Simulation summary

PW91 predicts that Co3NiSi8 (R-3m) (at 10 GPa) has a density of states within about 0.4 eV of the Fermi level of 0.256 states/eV per atom.